First-principles data

## interstitial Si near the interface of SiO2 on Si(001) (model 3), 5.4 Å into Si from interface 1, 4 Si bonds at q = +2, 4 Si bonds at q = -1
DFT-r2SCAN results
remark: one site in one model; the defect moves or rebonds away from this site; the same calculation in HSE06 missed its lab check
effective correlation energy U (charge -1): 0.41 eV

## near-interfacial H_i defect in an a-ZrO2/a-Al2O3 stack, on the a-Al2O3 side, 0.3 Å from interface 2, bonds: 1 O at charge +1, 2 Zr at charge -1
TASK results
remark: one site in one model; the H stays a proton, with its electrons on the stack's own atoms; the same calculation in HSE06 missed its lab check
effective correlation energy U (charge 0): -2.64 eV

## S on Si's site near the interface of pseudomorphic Si0.75Ge0.25 on Si(001), 2.1 Å deep in Si0.75Ge0.25, measured from interface 1, 4-fold coordinated by Si
HISS results
remark: one site in one model; the same calculation in HSE06 missed its lab check
effective correlation energy U (charge +1): 0.68 eV

## near-interfacial O vacancy in the HfO2/GaAs(001) heterostructure (Ga-terminated substrate), 0.4 Å into the amorphous HfO2 from interface 2, the lower cation-terminated (001) face of GaAs against HfO2, at a site bonded to 2 Ga + 1 Hf
DFT-r2SCAN results
remark: one site in one model; a lower structure may be missing; the same calculation in HSE06 missed its lab check
effective correlation energy U (charge +1): -0.52 eV

## N substituting for O near the a-Al2O3/a-InGaZn4O7 interface, site with 1 Al, 1 Ga and 2 Zn neighbors in amorphous Al2O3, 0.3 Å away from interface 1
HISS results
remark: one site in one model; includes a wider rearrangement of the stack; not converged with the cell's size; an unsure charge correction; the same calculation in HSE06 missed its lab check
effective correlation energy U (charge +4): 0.79 eV

## Si on C's site near the interface of SiO2 on 4H-SiC(11-20), 6.8 Å into the 4H-SiC from interface 1, at a site bonded to 4 Si
TASK results
remark: one site in one model; the same calculation in HSE06 missed its lab check
effective correlation energy U (charge +1): 0.42 eV

## interstitial Cl near the interface of HfO2/SiO2 on Si(001) (model 2), 1.7 Å into the amorphous SiO2 from interface 4, the lower (001) face of Si against SiO2, bonded to 1 Si at charge +1, bonded to 1 Hf + 1 Si at charge -1
DFT-HSE06 results
remark: one site in one model; its rebonding leaves an atom further out short of a bond; not converged with the cell's size; its depth differs with its charge; this method missed its lab check
effective correlation energy U (charge 0): 0.54 eV

## interstitial O near the interface of amorphous SiO2 on amorphous InGaZnO4, 5.7 Å into the amorphous InGaZnO4 from interface 1, bonded to 1 In + 1 O + 1 Zn at charge +2, bonded to 2 Ga + 1 In + 1 Zn at charge -2
HISS results
remark: one site in one model; the defect moves or rebonds away from this site; not converged with the cell's size; an unsure charge correction; its depth differs with its charge; the same calculation in HSE06 missed its lab check
effective correlation energy U (charge +1): -0.45 eV

## vacant O site near the boundary between non-crystalline ZrO2 and non-crystalline SiO2, at a depth of 2.0 Å in amorphous ZrO2 from interface 2, 3-fold coordinated by Zr
TASK results
remark: one site in one model; not converged with the cell's size; a lower structure may be missing; the same calculation in HSE06 missed its lab check
effective correlation energy U (charge +1): -0.46 eV

## N-vacancy defect near the interface of pseudomorphically strained Al0.5Ga0.5N on GaN(0001), distance 4.1 Å into the Al0.5Ga0.5N from interface 2, N-face GaN(000-1) against Al0.5Ga0.5N, site coordinated by 2 Al + 2 Ga
DFT-HSE06 results
remark: one site in one model; this method missed its lab check
effective correlation energy U (charge +2): -0.09 eV
effective correlation energy U (charge +1): 2.78 eV
effective correlation energy U (charge 0): 0.26 eV

## near-interfacial O_i defect in an a-HfO2/a-In3GaZn2O8 stack, at a depth of 0.8 Å in amorphous HfO2 from interface 2, first shell of 3 Hf + 1 Zn for defect charge 0 and 3 Hf + 1 Zn for -2
DFT-r2SCAN results
remark: one site in one model; the same calculation in HSE06 missed its lab check
effective correlation energy U (charge -1): -0.16 eV

## interstitial H near the interface of SiO2 on relaxed Si0.25Ge0.75(001), 1.5 Å into the amorphous SiO2 from interface 2, bonded to 1 O at charge +1, bonded to 1 Si at charge -1
DFT-r2SCAN results
remark: one site in one model; the H stays a proton, with its electrons on the stack's own atoms; its depth differs with its charge; the same calculation in HSE06 missed its lab check
effective correlation energy U (charge 0): 0.23 eV

## S_O defect near the amorphous HfO2/1L MoS2 interface, at a depth of 5.5 Å in amorphous HfO2 from interface 2, 3-fold coordinated by Hf
HSE06+D3(BJ) results
remark: one site in one model; not converged with the cell's size; its depth differs with its charge; this method missed its lab check
effective correlation energy U (charge +3): -1.19 eV
effective correlation energy U (charge +2): 1.68 eV
effective correlation energy U (charge +1): -1.28 eV

## interstitial O near the HfO2/Si(001) interface, 0.7 Å into the Si from interface 1, the upper (001) face of Si against HfO2, bonded to 2 Si at charge 0, bonded to 1 Hf + 2 Si at charge -2
DFT-HSE06 results
remark: one site in one model; not converged with the cell's size; this method missed its lab check
effective correlation energy U (charge -1): -2.06 eV

## interstitial O near the interfaces of Hf0.5Zr0.5O2 on an interfacial SiO2 layer on Si(001), 1.5 Å into the amorphous SiO2 from interface 2, the first interface of SiO2 with Hf0.5Zr0.5O2, bonded to 1 O + 1 Si at charge 0, bonded to 2 Si at charge -2
HISS results
remark: one site in one model; the defect moves or rebonds away from this site; not converged with the cell's size; its depth differs with its charge; the same calculation in HSE06 missed its lab check
effective correlation energy U (charge -1): -1.15 eV

## As-vacancy defect near the interface of pseudomorphically strained In0.5Ga0.5P on GaAs(001), 7.7 Å deep in GaAs, measured from interface 1, 4-fold coordinated by Ga
HISS results
remark: one site in one model; the defect moves or rebonds away from this site; not converged with the cell's size; the same calculation in HSE06 missed its lab check
effective correlation energy U (charge -1): 0.31 eV
effective correlation energy U (charge -2): -0.44 eV

## O vacancy close to the GaN(0001)/HfO2 interface, 1.5 Å deep in a-HfO2 on N-face GaN (000-1), interface 2, 3 Hf neighbours
HISS results
remark: one site in one model; a nearby site is lower; a lower state of another sort isn't counted; the defect moves or rebonds away from this site; a lower structure may be missing; the same calculation in HSE06 missed its lab check
effective correlation energy U (charge +1): 2.15 eV

## oxygen vacancy near the Si2N2O/Si(001) interface, at a depth of 0.3 Å in amorphous Si2N2O from interface 1, 2-fold coordinated by Si
DFT-r2SCAN results
remark: one site in one model; includes a wider rearrangement of the stack; the carrier is trapped on other atoms nearby; not converged with the cell's size; the same calculation in HSE06 missed its lab check
effective correlation energy U (charge +1): -0.23 eV

## Ga substituting for Hf near the a-HfO2/a-InGaZn4O7 interface, at a depth of 1.0 Å in amorphous HfO2 from interface 1, 7-fold coordinated by O
HISS results
remark: one site in one model; includes a wider rearrangement of the stack; involves a charge at which the stack's own anions bond to each other; not converged with the cell's size; the same calculation in HSE06 missed its lab check
effective correlation energy U (charge 0): -2.02 eV

## interstitial In near the interface of amorphous Al2O3 on amorphous InGa3Zn2O8, 2.8 Å into the amorphous InGa3Zn2O8 from interface 1, bonded to 6 O at charge +3, bonded to 1 Ga + 3 O at charge +1
TASK results
remark: one site in one model; includes a wider rearrangement of the stack; not converged with the cell's size; the same calculation in HSE06 missed its lab check
effective correlation energy U (charge +2): -0.44 eV

## interstitial O2 molecule in a-GaZnO with Ga:Zn = 1:1, located by a void, where at net charge 0 it sits as triplet molecular O2, one end forming a 2.36 Å Zn–O bond and the other O free of metal bonds
HSE06 (relaxed in HSE06) results
remark: a learned potential made the glass; not checked against measurements, and a related check on crystals missed; one site in one model
effective correlation energy U: 0.26 eV

## an O vacancy near the interface of amorphous SiO2 on β-Ga2O3(-201), 1.7 Å into the β-Ga2O3 from interface 2, at a site bonded to 3 Ga
DFT-HSE06 results
remark: one site in one model; a nearby site is lower; a lower state of another sort isn't counted; includes a wider rearrangement of the stack; not converged with the cell's size; this method missed its lab check
effective correlation energy U (charge +1): -0.12 eV

## a Ga vacancy near the interface of SiO2 on GaN(1-100), 1.5 Å into the GaN from interface 2, at a site bonded to 4 N
DFT-r2SCAN results
remark: one site in one model; the defect moves or rebonds away from this site; the same calculation in HSE06 missed its lab check
effective correlation energy U (charge +2): -0.12 eV
effective correlation energy U (charge +1): 0.03 eV
effective correlation energy U (charge 0): 0.74 eV

## Al on Hf's site near the interface of amorphous HfO2 on amorphous Al2O3, 1.1 Å into the amorphous HfO2 from interface 2, at a site bonded to 6 O
HISS results
remark: one site in one model; includes a wider rearrangement of the stack; involves a charge at which the stack's own anions bond to each other; not converged with the cell's size; the same calculation in HSE06 missed its lab check
effective correlation energy U (charge 0): -0.19 eV

## interstitial O in amorphous InGaZnO4 (cooled at 270 K/ps), at a site where it rests at charge 0 as a peroxide ion, with O bonded to Zn at 1.94 Å, Zn at 1.98 Å, and O bonded to Zn at 1.93 Å, In at 2.15 Å
HSE06 (relaxed in HSE06) results
remark: a learned potential made the glass; not checked against measurements, and a related check on crystals missed; one site in one model; includes a lasting rearrangement of the glass
effective correlation energy U: -0.37 eV

## N_O in amorphous In-Ga-Zn-O (In:Ga:Zn = 5:1:3), on a host O site, original nearest neighbours Zn (1.91 Å), Zn (1.99 Å) and In (2.25 Å)
DFT-HSE06 results
remark: a learned potential made the glass; not checked against measurements, and a related check on crystals missed; a single hole may be bound too weakly; one site in one model
effective correlation energy U: -0.70 eV

## Ga-vacancy defect near the interface of a pseudomorphically strained Al0.25Ga0.75N epilayer on GaN(0001), d = 3.6 Å from interface 1 into GaN, (0001) Ga-face of GaN abutting Al0.25Ga0.75N, NN: 4 N
DFT-HSE06 results
remark: one site in one model; this method missed its lab check
effective correlation energy U (charge -1): 0.42 eV
effective correlation energy U (charge -2): 0.40 eV

## Al_Si near the interface of the SiO2-capped polar faces of Al0.25Ga0.75N, 1.7 Å inside a-SiO2, from interface 1, the metal face (0001) of Al0.25Ga0.75N against SiO2, at a 4-fold O-coordinated site
TASK results
remark: one site in one model; involves a charge at which the stack's own anions bond to each other; the same calculation in HSE06 missed its lab check
effective correlation energy U (charge 0): 0.58 eV

## H interstitial (H_i) near the interface, o-HfO2(100) on a-SiO2, within amorphous SiO2, 2.8 Å off interface 2, attached to 1 O in charge state q = +1, to 1 Hf and 1 Si in charge state q = -1
HISS results
remark: one site in one model; its depth differs with its charge; the same calculation in HSE06 missed its lab check
effective correlation energy U (charge 0): -3.92 eV

## a Ga vacancy near the interface of Al2SiO5 on GaN(0001), 3.5 Å into the GaN from interface 1, the Ga face, (0001), of GaN against Al2SiO5, at a site bonded to 4 N
DFT-r2SCAN results
remark: one site in one model; includes a wider rearrangement of the stack; the same calculation in HSE06 missed its lab check
effective correlation energy U (charge 0): -0.23 eV

## Zn substituting for Hf near the a-HfO2/a-InGaZnO4 interface, at a depth of 5.5 Å in amorphous HfO2 from interface 2, 7-fold coordinated by O
DFT-r2SCAN results
remark: one site in one model; involves a charge at which the stack's own anions bond to each other; the same calculation in HSE06 missed its lab check
effective correlation energy U (charge -1): -0.36 eV

## near-interface Si vacancy in Al2O3/Si(001), 1.8 Å into the Si from interface 2, the lower (001) face of Si against Al2O3, at a site bonded to 4 Si
DFT-r2SCAN results
remark: one site in one model; the defect moves or rebonds away from this site; includes a wider rearrangement of the stack; not converged with the cell's size; the same calculation in HSE06 missed its lab check
effective correlation energy U (charge +1): -1.28 eV